Computed values

According to DFT (PBEsol), a Zr-for-vanadium substitution (Zr_V) in Nb₂VMo (space group F4̄3m) (1 out of 8) has an electronic density of states near the Fermi level (within about 0.4 eV) of 1.200 states/eV per atom.